[r2SCAN+rVV10] Cu2Ga2Se7Cl8 (space group C2/c): copper electric field gradient (V_zz) = 1.54 ×10²¹ V/m², Cu quadrupolar asymmetry parameter η_Q = 0.60, magnitude of the Cu quadrupole coupling constant = 8.18 MHz, highest pure quadrupole resonance frequency of copper = 4.33 MHz, gallium electric field gradient (V_zz) = 4.44 ×10²¹ V/m², Ga quadrupolar asymmetry parameter η_Q = 0.91
[DFT (r2SCAN)] CeCoH2Sn (space group P6_3/mmc): hydrogen electric field gradient (V_zz) = 0.75 ×10²¹ V/m², H quadrupolar asymmetry parameter η_Q = 0.01, magnitude of the H quadrupole coupling constant = 0.052 MHz, highest pure quadrupole resonance frequency of hydrogen = 0.039 MHz
[r2SCAN+rVV10] F4N2Sn (space group P-1): tin electric field gradient (V_zz) = -25.2 ×10²¹ V/m², Sn quadrupolar asymmetry parameter η_Q = 0.77, nitrogen electric field gradient (V_zz) = -11.5 ×10²¹ V/m², N quadrupolar asymmetry parameter η_Q = 0.00, magnitude of the N quadrupole coupling constant = 5.66 MHz, highest pure quadrupole resonance frequency of nitrogen = 4.25 MHz
[r2SCAN+U] CaO12V4Zn3 (space group P-1): calcium electric field gradient (V_zz) = -0.47 ×10²¹ V/m², Ca quadrupolar asymmetry parameter η_Q = 0.30, magnitude of the Ca quadrupole coupling constant = 0.465 MHz, highest pure quadrupole resonance frequency of calcium = 0.099 MHz